Computed values

When KAgMgSeS (space group P-1) is calculated with r2SCAN, the formation enthalpy is -1.12 eV/atom.

We ran HSE06 on MgHfF6 (space group Fm-3m) and found that its formation enthalpy is -3.94 eV/atom.

When Zr2N (space group R-3m) is calculated with BLYP, the formation enthalpy is -1.29 eV/atom.

We ran SG4 on CaSn2 (space group P-3m1) and found that its formation enthalpy is -0.47 eV/atom.

We ran r²SCAN+SOC on Ti2TaNbGe4As4 (space group I4mm) and found that its formation enthalpy is -0.54 eV/atom.

We ran r2SCAN on ordered LaCo2BSi0.5Ge0.5 (space group Amm2) and found that its formation enthalpy is -0.46 eV/atom.

We ran HSE06 on ScRh2Ni (space group P4/mmm) and found that its formation enthalpy is -0.63 eV/atom.

We ran RPA@r²SCAN on NbRhPb (space group F-43m) and found that its formation enthalpy is -0.23 eV/atom.

We ran HSE06 on A15 Ta3Sn and found that its formation enthalpy is -0.14 eV/atom.

We ran r2SCAN on SnPbSi (space group P3m1) and found that its formation enthalpy is 0.24 eV/atom.

We ran PBEsol on LuSc3S3O4 (space group Amm2) and found that its formation enthalpy is -2.82 eV/atom.

When Sc3In4Si2 (space group P-62m) is calculated with TM (remark: doubtful: it includes the strain energy of another functional's geometry), the formation enthalpy is -0.33 eV/atom.

We ran PET-OMat-S (machine-learned potential) on PbSi2CGe2 (space group P3m1) and found that its formation enthalpy is 0.39 eV/atom.

We ran r2SCAN on ScCu4Al (space group F-43m) and found that its formation enthalpy is -0.32 eV/atom.

When CaPdBi2O6 (space group R3) is calculated with AM05 (remark: doubtful: it includes the strain energy of another functional's geometry), the formation enthalpy is -1.27 eV/atom.

When Na5H4F (space group R-3m) is calculated with PBEsol+D3(BJ) (remark: doubtful: it includes the strain energy of another functional's geometry), the formation enthalpy is -0.77 eV/atom.

We ran r²SCAN+rVV10 on ordered Cd0.2Hg0.6Zn0.2S (space group R3m) and found that its formation enthalpy is -0.50 eV/atom.

We ran PBEsol on Hf3TaC2N2 (space group Cmmm) and found that its formation enthalpy is -1.33 eV/atom.

When ordered Cd0.25Hg0.75Te0.25S0.25Se0.5 (space group Amm2) is calculated with HSE06 (remark: doubtful: it includes the strain energy of another functional's geometry), the formation enthalpy is -0.35 eV/atom.

We ran PET-OMAD-S (machine-learned potential) on Ga4AlN4P (space group R3m) and found that its formation enthalpy is -0.55 eV/atom.

We ran PBEsol on PbPtS2Se2 (space group Imm2) and found that its formation enthalpy is -0.23 eV/atom.

We ran LDA on ordered Ba0.5Ca0.5Au2Si2 (space group Cmmm) (remark: doubtful: it includes the strain energy of another functional's geometry) and found that its formation enthalpy is -0.53 eV/atom.

When Ge7S5SeTe (space group R3m) is calculated with r2SCAN (remark: doubtful: it includes the strain energy of another functional's geometry), the formation enthalpy is -0.12 eV/atom.

When ZrAuIn (space group P63/mmc) is calculated with HSE06 (remark: doubtful: it includes the strain energy of another functional's geometry), the formation enthalpy is -0.48 eV/atom.

We ran r2SCAN on CrMo2Pd6Zn3 (space group Cmmm) (remark: not the ground state) and found that its formation enthalpy is -0.28 eV/atom.

When VMn2 (space group C2/m) is calculated with r2SCAN (remark: doubtful), the formation enthalpy is -0.09 eV/atom.

When ordered MgSiP0.5Sb1.5 (space group C2) is calculated with PBEsol, the formation enthalpy is -0.10 eV/atom.

When ordered BaAl0.5Ga1.5Te4 (space group P-42m) is calculated with PET-OMAD-S (machine-learned potential), the formation enthalpy is -0.78 eV/atom.

We ran r²SCAN-L on SnPb4S2Te3 (space group Cm) and found that its formation enthalpy is -0.52 eV/atom.

When Hf2V3Ni (space group R-3m) is calculated with PBEsol, the formation enthalpy is -0.18 eV/atom.

When SrCdO2 (space group R-3m) is calculated with vdW-DF-cx, the formation enthalpy is -2.18 eV/atom.

We ran PBEsol on LaPdGaAl (space group R3m) and found that its formation enthalpy is -0.72 eV/atom.